Q: What does r2SCAN+rVV10 give for Cr2Mo2Te5 in P63/mmc, no. 194?
A: The computed bandgap energy is 0.0 eV.

Q: What does r²SCAN give for NdZr3Ta2 in Cmcm?
A: The formation energy from the elements is 0.1 eV/atom.

Q: What does optB86b-vdW give for Zn2InAlSeS4 in R3m?
A: The magnetic moment per atom is 0.0 μ_B/atom.

Q: What does r²SCAN give for Co4BeSi8 in Pm-3m?
A: The volume per atom is 12 Å³/atom.

Task: estimate the r²SCAN result for CaTiC in Cmme.
Answer: formation energy from the elements -0.6 eV/atom

Task: estimate the r²SCAN result for ZnAl2Se4 in Cm.
Answer: shear modulus μ 12 GPa and E 31 GPa

Task: estimate the r²SCAN result for Al2SiN3 in Pnnm, no. 58.
Answer: computed smallest direct gap 1.95 eV

Q: What does r²SCAN give for Ba2MoSnAs4 in P21/m, no. 11?
A: The magnetic moment per atom is 0.0 μ_B/atom.

Q: What does r²SCAN give for Gd2NbO5 in P4/n, no. 85 (remark: the magnetic order is undecided)?
A: The magnetic moment per atom is 0.0 μ_B/atom.

Task: estimate the HSE result for Cu2FeAlTe4 in P-4m2, no. 115.
Answer: volume per atom 27 Å³/atom

Task: estimate the r²SCAN result for YCoCdZn3 in R3m, no. 160 (remark: the magnetic order is undecided).
Answer: magnetic moment per atom 0.0 μ_B/atom

Task: estimate the r²SCAN result for HfFeCu2 in R3m.
Answer: maximum local magnetic moment 2.95 μB, magnetisation μ0M 0.25 T, magnitude of the spin polarization at the Fermi level 20 % and min(E_non-FM) − EFM -61 meV per magnetic atom

Q: What does r²SCAN give for Sr3Y2Sb4 in C2/c, no. 15?
A: The computed bandgap energy is 0.6 eV.

Q: What does r2SCAN+rVV10 give for Bi2Mg10Te7 in Imm2?
A: The formation energy from the elements is -0.8 eV/atom.

Q: What does r²SCAN give for Fe2OsAl in P42/mmc, no. 131?
A: The bulk modulus B is 208 GPa.

Task: estimate the r2SCAN+U result for Al3TiO6 in P1, no. 1.
Answer: bulk modulus B 237 GPa